Calculated properties

Ca2Au (I4/mmm), on the lattice of Ca2Rh / DFT-HSE06 / Fermi velocity averaged over the Fermi surface: 5.902 10⁵ m/s
VNbP₂ (Pmc2₁, no. 26) / DFT-PBEsol (remark: doubtful) / e-ph coupling constant: 0.297 / electron MFP at 300 K: 5.017 nm